Calculated properties

Task: estimate the rMS-RPBEl result for HfZrNb2Ga2 [I4mm, no. 107].
Answer: density of electronic states g(E) within roughly 0.4 eV on either side of the Fermi level 0.758 states/eV per atom

Task: estimate the PET-MAD-S 1.6 (machine-learned potential) result for Zn5SeTe4 [I-4].
Answer: V/N 27.3 Å^3/atom

Q: What does GGA-PBEsol give for Ta2Ag [Fmmm, no. 69] (on the lattice of Ta2Zn)?
A: The density of electronic states g(E) within roughly 0.2 eV on either side of the Fermi level is 0.678 states/eV per atom, the mean Fermi velocity ⟨v_F⟩ is 4.714 10⁵ m/s, the G_H is 69.27 GPa, the modulus of elasticity (Hill average) is 188.2 GPa, the Poisson's ratio (Hill) is 0.358 and the longitudinal wave velocity of the polycrystalline aggregate is 4.461 km/s.

Q: What does r²SCAN give for V4Co5Sb5 [I-4, no. 82] (-1% biaxial strain in the (100) plane)?
A: The total energy per atom referenced to zero strain is 2.967 meV/atom and the direction-averaged in-plane stress σ_ip (positive for tension) is -2.837 GPa.

Task: estimate the HSE result for K2NiCl5 [I4mm, no. 107].
Answer: maximum site-projected spin moment 0.961 μB

Task: estimate the PET-OMAD-S (machine-learned potential) result for In8N3As4Sb [P3m1].
Answer: ΔE_f 0.12 eV/atom

Q: What does GGA-PBEsol give for lutetium monobismuthide (LuBi) [Pm-3m, no. 221]?
A: The density of electronic states g(E) within roughly 0.2 eV on either side of the Fermi level is 0.920 states/eV per atom.

Task: estimate the RPA@r2SCAN result for Ti5Si [Cmmm, no. 65].
Answer: ΔE_f -0.25 eV/atom

Task: estimate the r2SCAN+SOC result for Rh2Pt4In7Sn [Pm, no. 6].
Answer: density of electronic states g(E) within roughly 0.4 eV on either side of the Fermi level 0.468 states/eV per atom

Task: estimate the N12 result for Au2ZnSiS4 [Pc].
Answer: electron effective mass m* 0.53 m₀

Task: estimate the WC result for PdAu2In [P3m1, no. 156] (-2.25% uniaxial strain along [11-20], other dimensions held).
Answer: density of electronic states g(E) within roughly 0.2 eV on either side of the Fermi level 0.347 states/eV per atom, mean Fermi velocity ⟨v_F⟩ 7.627 10⁵ m/s, total energy per atom referenced to zero strain 4.091 meV/atom and stress along the uniaxial loading direction (positive for tension) -3.006 GPa

Q: What does r²SCAN give for Ho2CN2O2 [P-3m1, no. 164]?
A: The maximum site-projected spin moment is 3.930 μB.